Computed values

ordered TiS0.8Se1.2 (space group C2/m), C2/m ordered phase, 23% dissimilar pairs by SevenNet-l3i5 (machine-learned potential) (remark: doubtful: it includes the strain energy of another functional's geometry) → energy measured from that of the C2/m ordering with an unlike-pair fraction of 53% 0.797 meV per atom